DFT results

r2SCAN run on indium gallium telluride (In2GaTe3) [P-3m1], neutral tellurium-on-indium antisite (Te_In), cell size N_atoms = 24 finished: avg. 1NN radial relaxation around the defect (+ outward, − inward) = 0.086 Å, largest displacement of a host atom = 0.100 Å
PBEsol run on HfTa2Nb3N6 [Pm], neutral Nb-on-Ta antisite (site 2 of 2), 24-atom cell finished: avg. 1NN radial relaxation around the defect (+ outward, − inward) = 0.014 Å, largest displacement of a host atom = 0.015 Å
PBEsol run on Zr5CN4 [R-3m], neutral vacant nitrogen site (Va_N) (site 2 of 2), cell size N_atoms = 30 finished: avg. 1NN radial relaxation around the defect (+ outward, − inward) = 0.078 Å, largest displacement of a host atom = 0.086 Å
PBEsol run on NaYAsBr [P4/mmm], neutral vacant bromine site (Va_Br), cell size N_atoms = 32 finished: avg. 1NN radial relaxation around the defect (+ outward, − inward) = -0.063 Å, largest displacement of a host atom = 0.130 Å